Calculated properties

formula	system	functional	remark	initial-state chemical shift of the In 1s binding energy from its mean in the defect-free film [eV]	ΔE_B(In 1s, initial state) with respect to the same site in the defect-free cell [eV]
In-Ga-Zn oxide (amorphous, 2:1:1 metal atomic ratio)	In atom (bonded to 5 O; 2.52 Å from the defect) at interstitial H (charge -1; as a hydroxyl; nearest metals In at 2.5 Å, Zn at 2.6 Å, Ga at 2.6 Å, In at 2.6 Å and In at 3.0 Å)	r²SCAN	not checked against measurements; a learned potential made the glass; it may ionize in a larger cell; metals trap two of the electrons, and in HSE06 such forms are almost never as stable as charge +1; includes a lasting rearrangement of the glass; without the cell's charged background, about 0.2 eV higher per unit of positive charge; with the core hole its sign may differ	0.09	-0.20
low-density amorphous InGaZnO4 (5.24 g/cm³)	In atom (with a share of the trapped electrons; neighbours O at 2.12, 2.14 and 2.34 Å; nearest metal Zn at 2.82 Å; 1.46 Å from the defect) at an O vacancy (charge 0; the missing O was bonded to 2 In and 2 Zn; nearest metals In at 1.5 Å, Zn at 2.3 Å, In at 2.3 Å, Zn at 3.3 Å and Ga at 3.4 Å)	r²SCAN	not checked against measurements; a learned potential made the glass; with the core hole its sign may differ	0.64	0.12
In-Ga-Zn oxide (amorphous, 5:1:6 metal atomic ratio)	In atom (bonded to 6 O; 3.70 Å from the defect) at an O vacancy (charge +2; the missing O was bonded to 2 In and 2 Zn; nearest metals Zn at 1.9 Å, In at 2.2 Å, In at 2.3 Å, Zn at 2.6 Å and Ga at 3.2 Å)	r²SCAN	not checked against measurements; a learned potential made the glass; without the cell's charged background, about 0.2 eV higher per unit of positive charge; with the core hole its sign may differ	0.22	0.13
In-Ga-Zn oxide (amorphous, 4:1:1 metal atomic ratio)	In atom (neighbours O at 2.08, 2.12, 2.18, 2.20, 2.23 and 2.37 Å; nearest metal Zn at 3.15 Å; 2.9 Å from the defect) at interstitial H (charge +1; as a hydroxyl; nearest metals In at 2.4 Å, In at 2.8 Å, In at 2.8 Å, In at 2.9 Å and Ga at 3.0 Å)	r²SCAN	not checked against measurements; a learned potential made the glass; without the cell's charged background, about 0.2 eV higher per unit of positive charge; with the core hole its sign may differ	-0.19	0.42
amorphous indium-zinc oxide (1:1 In:Zn)	In atom (with a share of the trapped electrons; neighbours O at 2.21, 2.22, 2.24, 2.40 and 2.46 Å; nearest metal Zn at 3.02 Å; 2.93 Å from the defect) at interstitial H (charge -1; as a hydroxyl; nearest metals In at 2.6 Å, Zn at 2.6 Å, In at 2.6 Å, Zn at 2.7 Å and In at 2.9 Å)	r²SCAN	not checked against measurements; a learned potential made the glass; it may ionize in a larger cell; metals trap two of the electrons, and in HSE06 such forms are almost never as stable as charge +1; without the cell's charged background, about 0.2 eV higher per unit of positive charge; with the core hole its sign may differ	0.47	0.34
amorphous indium-gallium oxide (2:1 In:Ga)	In atom (neighbours O at 2.07, 2.08, 2.19, 2.20 and 2.24 Å; nearest metal Ga at 3.28 Å; 2.59 Å from the defect) at an O vacancy (charge +2; the missing O was bonded to 2 In and 1 Ga; nearest metals Ga at 1.8 Å, In at 2.5 Å, In at 2.6 Å, In at 2.9 Å and In at 3.4 Å)	r²SCAN	not checked against measurements; a learned potential made the glass; includes a lasting rearrangement of the glass; without the cell's charged background, about 0.2 eV higher per unit of positive charge; with the core hole its sign may differ	0.50	0.53
In-Ga-Zn oxide (amorphous, 4:2:3 metal atomic ratio)	In atom (bonded to 5 O; 3.89 Å from the defect) at an O vacancy holding two H (charge +2; as one H on metal and a hydroxyl; the missing O was bonded to 1 In, 1 Ga and 2 Zn; nearest metals Ga at 1.8 Å, Zn at 2.1 Å, In at 2.5 Å, Zn at 2.9 Å and Zn at 3.5 Å)	r²SCAN	not checked against measurements; a learned potential made the glass; without the cell's charged background, about 0.2 eV higher per unit of positive charge; with the core hole its sign may differ	0.30	0.42
amorphous In2O3	In atom (bonded to 5 O; to 6 O without the defect; 2.52 Å from the defect) at an O vacancy holding one H (charge +1; as H on metal; the missing O was bonded to 4 In; nearest metals In at 1.9 Å, In at 2.2 Å, In at 2.3 Å, In at 2.5 Å and In at 3.7 Å)	r²SCAN	not checked against measurements; a learned potential made the glass; without the cell's charged background, about 0.2 eV higher per unit of positive charge; with the core hole its sign may differ	0.46	0.19